{"formula": "Ti4GeSb7", "sg": "Pm", "xc": "DFT (r2SCAN)", "electronic DOS in a window of about ±0.4 eV centered on the Fermi energy [states/eV per atom]": 0.368}
{"formula": "strontium platinum zinc germanide Sr2PtZn3Ge4", "sg": "P-4m2", "xc": "r2SCAN+SOC", "electronic DOS in a window of about ±0.4 eV centered on the Fermi energy [states/eV per atom]": 0.336}
{"formula": "yttrium aluminum sulfide Y4AlS3", "sg": "Cmmm", "case": "gallium at the aluminum position (Ga_Al), sublattice concentration 1/4", "xc": "r2SCAN+SOC", "electronic DOS in a window of about ±0.4 eV centered on the Fermi energy [states/eV per atom]": 0.338}
{"formula": "Ta4InC2P", "sg": "P-6m2", "case": "hafnium at the tantalum position (Hf_Ta) (site 1 of 2), sublattice concentration 1/16", "xc": "DFT-PBEsol", "electronic DOS in a window of about ±0.4 eV centered on the Fermi energy [states/eV per atom]": 0.365}
{"formula": "Mg2Rh2Al intermetallic", "sg": "P4/mbm", "case": "neutral vacancy on the magnesium sublattice (V_Mg), 40-atom simulation cell", "xc": "DFT-PBEsol", "electronic DOS in a window of about ±0.4 eV centered on the Fermi energy [states/eV per atom]": 0.236}
{"formula": "Ba8Cu5AuZn2 intermetallic", "sg": "Fmm2", "xc": "hybrid DFT (HSE06)", "electronic DOS in a window of about ±0.4 eV centered on the Fermi energy [states/eV per atom]": 0.634, "excess enthalpy over a mechanical mixture of Pmm2 Ba4Au3Zn and Pmm2 Ba4Cu3Zn [meV atom⁻¹]": -0.958}
{"formula": "Pt2AgSn4", "sg": "R-3m", "case": "neutral Pt-on-Sn antisite (6-fold site), 28-atom cell", "xc": "AM05", "electronic DOS in a window of about ±0.4 eV centered on the Fermi energy [states/eV per atom]": 0.380}
{"formula": "Ta2Sn3S2Se8", "sg": "P3m1", "case": "bromine at the sulfur position (Br_S) (next to 3 Ta), sublattice concentration 1/6", "xc": "HSE06+D3(BJ)", "electronic DOS in a window of about ±0.4 eV centered on the Fermi energy [states/eV per atom]": 0.218}